Simulation summary

formula, case, method, remark, ⁶⁷Zn NMR quadrupolar coupling parameter C_Q [MHz]
glassy InGaZnO4, "Zn atom (bonded to 4 O; 3.41 Å from the defect) at an O vacancy holding two H (charge 0; as two H on metals; the missing O was bonded to 2 In, 1 Ga and 1 Zn; nearest metals Ga at 2.1 Å, In at 2.2 Å, Zn at 2.3 Å, In at 2.5 Å and Zn at 3.2 Å)", LAK on r2SCAN geometries, "such values missed their lab check; a learned potential made the glass; the sign means little, as η is near 1", -22.7